Q: What does transition-state theory on rev-vdW-DF2//r²SCAN+rVV10 give for the reaction SiCl2(g) + H* → SiHCl2* (insertion in a surface bond) at a surface Ge atom next to Si on Si(001)-2x1:H (2.36 nm² slab cell) (remark: not checked against measurements)?
A: The log10 of the rate constant of crossing the barrier in s⁻¹ (from the adsorbed state, 800 °C) is 9.6 and the log10 of the rate constant of crossing the barrier in s⁻¹ (from the adsorbed state, 1000 °C) is 10.1.